## NaLi2CeI6 (R3)
r2SCAN+U results
volume: 37.0 Å³ per atom